KNiAu3C6N6 (P312), neutral N-on-C antisite defect, 34-site supercell by GGA-PBEsol -> net spin moment of the cell 3 μB, largest spin moment on one atom 1.565 μB